Computed values

## amorphous multicomponent oxide with In, Ga and Zn cations in a mole ratio of 2:1:2, O atom (neighbours Zn at 1.98 Å (which has 4 O), Zn at 2.02 Å (5 O), In at 2.11 Å (6 O), In at 2.22 Å (6 O); 3.86 Å from the defect) at interstitial H (charge -1; as H on metal; nearest metals In at 1.8 Å, Zn at 1.9 Å, Ga at 2.7 Å, Zn at 2.8 Å and In at 3.6 Å)
r2SCAN ΔSCF results
remark: not checked against measurements; a learned potential made the glass; usually not the lowest form at this charge; includes a lasting rearrangement of the glass; without the cell's charged background, about 0.2 eV higher per unit of positive charge
core-level O 1s binding-energy shift (relative to its element's mean in the defect-free film): -0.61 eV